Within hybrid DFT (HSE06), CrPaTaO6 [C2/c] is found to have a calculated band gap of 3.20 eV.

Cs<sub>2</sub>TiSe<sub>3</sub> [Cmcm] was studied in r2SCAN+SOC, where its valence spin splitting equals 0.00 meV, its valence spin splitting coefficient α equals 0.00 eV Å, its conduction spin splitting equals 0.00 meV and its conduction spin splitting coefficient α equals 0.00 eV Å.